Computed values

bilayer of HfSSe (S-Hf-Se from the bottom) on HfSSe (Se-Hf-S from the bottom) with its upper layer shifted 5/6 of the cell's long diagonal from AcB BaC stacking, sites lettered from the bottom, anions in capitals, AcB CbA is at 1/3 by r2SCAN+rVV10 (remark: not checked against measurements) => stacking energy relative to AcB CbA 27.50 meV per unit cell, interlayer distance between facing atomic planes 3.353 angstrom